DFT results

Task: estimate the r²SCAN+rVV10 result for a free-standing (101) slab of tetragonal (P42/nmc) Hf0.5Zr0.5O2 with 2 cation layers (indices in the a, b, c = 3.6, 3.6, 5.2 Å setting, Hf/Zr alternating plane by plane, adsorbate-free) (remark: not checked against measurements).
Answer: average bond length of 3-fold coordinated O at the surface with the lower vacuum level 2.22 Å, average Bader charge QB of oxygen with 3 neighbouring cations at the face where the vacuum level is lower -1.35 e, average bond length of 4-fold coordinated O at the surface with the lower vacuum level 2.19 Å and average Bader charge QB of oxygen with 4 neighbouring cations at the face where the vacuum level is lower -1.32 e

Task: estimate the TASK result for an N dangling bond (backed by three Ga) with S in place of the N near the interface of SiO2 on the polar faces of GaN (1.0 Å into the GaN from interface 2, the N face, (000-1), of GaN against SiO2) (remark: one site in one model; one charge is only metastable; the same calculation in HSE06 missed its lab check).
Answer: +1/0 CTL relative to the GaN VBM -0.47 eV

Q: What does PBEsol give for the Σ3 (112)[1-10] symmetric tilt grain boundary in rock-salt ZrN (remark: not checked against measurements)?
A: The grain boundary energy is 2.431 J m-2.

Q: What does PBEsol give for the band of the Ge-H stretch of GeH bonded to Ge and two Si (mixed with the Ge-H stretch of GeH bonded to two Ge and Si; 2 modes per cell) on Si0.5Ge0.5(100), with OH on each dimer's Si and H on its Ge, on alternate sides of the row (cell area 1.2 nm²) (remark: not checked against measurements; one random arrangement of the alloy; rough, from few k-points)?
A: The infrared intensity per cell, sum of the two in-plane polarizations is 72 km/mol.

Q: What does r2SCAN give for an O atom (bonded to 4 Zn; 3.13 Å from the defect) at an O vacancy (charge +2; the missing O was bonded to 4 Zn; nearest metals Zn at 1.9 Å, Zn at 2.4 Å, Zn at 2.7 Å, Zn at 2.8 Å and Ga at 3.1 Å) in amorphous Ga-Zn-O with Ga:Zn = 1:5 (remark: not checked against measurements; a learned potential made the glass; includes a lasting rearrangement of the glass; without the cell's charged background, about 0.2 eV higher per unit of positive charge; with the core hole its sign may differ)?
A: The O 1s binding energy shift without final-state effects, relative to the O average in the defect-free film is 0.78 eV and the initial-state ΔBE(O 1s) vs. the same atom without the defect is 0.72 eV.

Task: estimate the harmonic transition-state theory on rev-vdW-DF2 result for the reaction cyclo[C(CH(CH2)2)CCHC(CH3)(O)CCH]* → cyclo[C(CH(CH)(CH2))CCHC(CH3)(O)CCH]* + H* on Ru(10-15) (remark: this method missed its lab check on barriers).
Answer: log10 of the forward rate coefficient in s⁻¹ at 200 °C 8.8, log10 of the forward rate coefficient in s⁻¹ at 300 °C 9.5, log10 of the forward rate coefficient in s⁻¹ at 400 °C 10.0 and log10 of the reverse rate coefficient in s⁻¹ per surface site at 300 °C, for unit coverages of the reacting species 5.4

Q: What does r2SCAN give for an interstitial H atom in hafnon (hafnium orthosilicate) (charge -1, C2h symmetry, local vibrational mode: the highest of 2)?
A: The kinetic energy distribution (KED) fraction for the H atom in the defect is 0.97 and the angle of the mode eigenvector to the crystallographic c axis at the defect's hydrogen atom is 60 deg.

Task: estimate the HSE06 on r²SCAN geometries result for an In atom (neighbours O at 2.00, 2.08, 2.23, 2.24 and 2.25 Å; nearest metal Zn at 3.13 Å; 2.74 Å from the defect) at interstitial H (charge 0; as H on metal; nearest metals Zn at 1.7 Å, Zn at 1.9 Å, In at 2.7 Å, Ga at 3.1 Å and In at 3.3 Å) in amorphous In-Ga-Zn oxide (In:Ga:Zn = 3:1:2) (remark: a learned potential made the glass; the structure isn't a minimum in HSE06; this method's Ga and In couplings were 30 to 70% too small in two measured radicals; the isotropic part lacks core polarization; this form is never the stable one in HSE06).
Answer: ¹¹⁵In hyperfine tensor average (Axx + Ayy + Azz)/3 -47.6 MHz, smallest-magnitude principal value of the ¹¹⁵In hyperfine tensor -46.3 MHz, A_mid(¹¹⁵In) (hyperfine principal value of intermediate magnitude) -47.3 MHz and A_max(¹¹⁵In) (hyperfine principal value of largest magnitude) -49.1 MHz